Computed values

Q: What does GGA-PBEsol give for Pd5In2Cu [I4/mmm]?
A: The shear modulus (Hill average) is 58.04 GPa, the Young's modulus (Hill average) is 156.1 GPa, the elastic constant C11 is 249.5 GPa, the elastic constant C12 is 101.4 GPa, the elastic constant C13 is 149.5 GPa and the elastic constant C33 is 208.2 GPa.

Task: estimate the PET-OMat-S (machine-learned potential) result for SrFe2F6 [P-31m, no. 162] (remark: doubtful: it relaxed to a cell whose proportions differ from the given one's by over 8%).
Answer: shear modulus (Hill average) 20.46 GPa, Young's modulus (Hill average) 55.32 GPa, elastic constant C11 89.85 GPa, elastic constant C12 55.94 GPa, elastic constant C13 51.00 GPa and elastic constant C33 70.53 GPa